DFT results

triclinic Al₅GaN₅As [P1, #1], (001) plane strained biaxially by -2.4% by HSE06 -> longest distance from N to its first shell of neighbours 2.006 Å, strain normal to the (001) plane 1.934 %